Computed values

Formula	observed	Theory	Remark	Spin contribution to the Er magnetic moment [μ_B]
hcp Er	ordered moment 9 μB (hcp, for Er, neutron diffraction)	vdW-DF3-opt2	4f moments left out	0.00